Simulation summary

rhombohedral In3Sc4N7 (R-3m)
functional: r²SCAN
E_form: -1.21 eV per atom

trigonal Ga2Ni2Ge (P-3m1)
functional: PBEsol
E_form: -0.37 eV per atom

trigonal HfZrS3Se (P3m1)
functional: r2SCAN+rVV10
E_form: -1.80 eV per atom

La2Ag2SbP (P-6m2)
functional: PBEsol
E_form: -0.77 eV per atom

AgPF4 (P4/mmm)
functional: PBEsol
E_form: -1.32 eV per atom

monoclinic Be2Ge2PBiAs2 (C2)
functional: SCAN+rVV10
E_form: -0.10 eV per atom

trigonal Ag3HF2 (P-3m1)
functional: LDA
E_form: -0.65 eV per atom

monoclinic CuYTeS (Cm)
functional: WC
remark: doubtful: it includes the strain energy of another functional's geometry
E_form: -1.14 eV per atom

antiperovskite InCo3N
functional: MACE-MPA-0 (machine-learned potential)
E_form: -0.03 eV per atom

GaPO2S2 (P1)
functional: HSE06
E_form: -1.33 eV per atom

tetragonal VTiAs (P4/nmm)
functional: PBEsol
E_form: -0.47 eV per atom

cubic InAuMg (F-43m)
functional: PBEsol
E_form: -0.41 eV per atom